Calculated properties

formula, space group, theory, CBM effective mass [mₑ]
GaGeAsO6, P312, r2SCAN+rVV10, 0.26
TlHo3(AsO4)4, P-4m2, r2SCAN+rVV10, 0.48
MgAlSbTe, Pmn21, "r2SCAN+rVV10, over all directions", 0.38
BiTiRuO6, P312, r2SCAN+rVV10, 2.71
KAg2VO4, C2/c, r2SCAN+rVV10, 1.39
Pb3O2(OH)2·H2O, P42/nmc, "r2SCAN, over all directions", 0.60
Sr2(AsO4)Cl, P21/c, "HSE06 with spin-orbit coupling where it matters, over all directions", 0.47
NaGaSe2, Pna21, "r2SCAN+rVV10, without spin-orbit coupling, over all directions", 0.25
Ag3InF6, R-3, r2SCAN+rVV10, 0.52
post-titanite CaGe2O5, -, "HSE06 with spin-orbit coupling where it matters, over all directions", 0.33
Be2Si2C3, I-4m2, "r2SCAN, without spin-orbit coupling, over all directions", 0.32
ZnBeSi2N4, Pmn21, HSE06 with spin-orbit coupling where it matters, 0.46